First-principles data

At the HSE06-D3(BJ) on r2SCAN+rVV10 geometries level, a 5-layer stack of WS2 in AbA BcB CaC AbA BcB stacking (sites lettered from the bottom, anions in capitals) (remark: not checked against measurements) shows an electrostatic potential step (vacuum above minus below) of -195.3 mV and an out-of-plane 2D polarization (positive upward) of -1.729 pC/m.
According to rev-vdW-DF2, an antiparallel bilayer of SnSe2 on ZrSe2 in AbC BaC stacking (sites lettered from the bottom, anions in capitals, strained to a common lattice) (remark: not checked against measurements) has an electrostatic potential step (vacuum above minus below) of -63.4 mV, an interlayer shear mode of rigid layers of 11.8 cm-1 and an interlayer breathing mode of rigid layers of 29.1 cm-1.
According to optB86b-vdW, a bilayer of WSSe (Se-W-S from the bottom) on MoSe2 in AbA AcA stacking (sites lettered from the bottom, anions in capitals, strained to a common lattice) (remark: not checked against measurements) has an electrostatic potential step (vacuum above minus below) of -696.6 mV.
At the HSE06-D3(BJ) on r2SCAN+rVV10 geometries level, an AcBbA BcCaB-stacked α-In2Se3 bilayer with the fourfold-coordinated sides facing inward (site letters run upward through the stack, cations lowercase and anions uppercase) (remark: not checked against measurements; a layer's own planes slip at some shifts, so it may keep its form only by symmetry) shows an electrostatic potential step (vacuum above minus below) of 1.3 mV.
According to optB86b-vdW, a parallel bilayer of HfSe2 on ZrSe2 midway between AbC AbC and AbC BcA stacking (anion positions in capital letters, lowest plane first, strained to remove the lattice mismatch) (remark: not checked against measurements) has an electrostatic potential step (vacuum above minus below) of 40.6 mV.
At the HSE06-D3(BJ) on r2SCAN+rVV10 geometries level, a 4-layer stack of BN in Ab Bc Ab Bc stacking (site letters run upward through the stack, cations lowercase and anions uppercase) (remark: not checked against measurements) shows an electrostatic potential step (vacuum above minus below) of 109.6 mV and an out-of-plane 2D polarization (positive upward) of 0.970 pC/m.
According to HSE06-D3(BJ) on r2SCAN+rVV10 geometries, a bilayer of H-MoSTe (S-Mo-Te from the bottom) on WSe2 in AbA AbA stacking (anion positions in capital letters, lowest plane first, strained to remove the lattice mismatch) (remark: not checked against measurements) has an electrostatic potential step (vacuum above minus below) of 1545.2 mV.
According to HSE06-D3(BJ) on r2SCAN+rVV10 geometries, parallel bilayer GaSe with AbbA BccB stacking (site letters run upward through the stack, cations lowercase and anions uppercase) (remark: not checked against measurements) has an electrostatic potential step (vacuum above minus below) of -15.7 mV.
According to HSE06-D3(BJ) on r2SCAN+rVV10 geometries, a bilayer of WSSe (S-W-Se from the bottom) on WSe2 in AbA CbC stacking (sites lettered from the bottom, anions in capitals, strained to a common lattice) (remark: not checked against measurements) has an electrostatic potential step (vacuum above minus below) of 687.0 mV.
According to optB86b-vdW, an R-stacked bilayer of trigonal prismatic MoS2 with the top-layer anions directly above the bottom-layer metal atoms (vertical pressure P_z = 4 GPa, site labels in bottom-up order, uppercase anions) (remark: not checked against measurements) has an electrostatic potential step (vacuum above minus below) of -109.6 mV, an interlayer shear mode of rigid layers of 34.3 cm-1, an interlayer breathing mode of rigid layers of 58.1 cm-1, a splitting of the top two valence bands at K of 123 meV and a mean electrostatic potential at the upper layer's atoms minus the lower's of -105.9 mV.
At the HSE06-D3(BJ) on r2SCAN+rVV10 geometries level, an antiparallel-stacked heterobilayer of HfS2 atop GaS with the stacking sequence AbbA BaC (anion positions in capital letters, lowest plane first, strained to remove the lattice mismatch) (remark: not checked against measurements) shows an electrostatic potential step (vacuum above minus below) of 10.2 mV.